Crystal, Space group, Functional, Remark, Average electron effective mass [m₀]
ScAl3GeO8, Cm, r²SCAN, -, 0.74
MgCd₃SeTe₃, Cm, GGA-PBEsol, -, 0.08
In3AlAs3Sb, Pmm2, HSE06, -, 0.05
Ac₄N₂Se₃, C2/m, AM05, -, 0.59
Lu₃GaInN₅, Imm2, GGA-PBEsol, -, 0.12
CaZn₄Se₅, I4̄m2, PBEsol+D3(BJ)+U, -, 0.14
BaZnBiH, P3m1, r²SCAN-L, -, 0.05
KInF2Cl2, P4/mmm, r²SCAN, -, 0.41
Be₃Cd₃Se₂Te₄, P3m1, AM05+U, -, 0.14
LiTiRhPb, F4̄3m, rSCAN, doubtful, 4.67
SrPb₅Se₆, C2/m, r²SCAN+SOC, -, 0.15
AuAlSe₂, R3̄m, M06-SX, -, 0.29
AlAsGeSe, P3m1, mTASK, doubtful, 0.53
MnAlSi, I4mm, r²SCAN, doubtful, 1.03
Mg₃Zn₄Se₇, R3, r²SCAN, -, 0.17
caesium peroxide, Immm, LDA, -, 0.53
MgY₂HfO₆, R3̄, HSEsol, -, 0.61
SrCa₅Te₆, C2/m, r²SCAN, doubtful, 0.36
Bi₂Sb₂S₃Se₃, R3m, rVV10, -, 0.18
K₃NaH₂O₂Cl₂, Pm, LDA, -, 0.43
Hf₂TeSeS₈, P1̄, r²SCAN+D3(BJ)+SOC, -, 0.22
InGaScP3, P63mc, r²SCAN+rVV10, -, 0.54
Ti₂Fe₃P₂, R3m, r²SCAN, doubtful: two programs disagree under PBEsol, 2.92
Cu₂AgVTe₄, P4̄2m, r²SCAN, doubtful, 2.52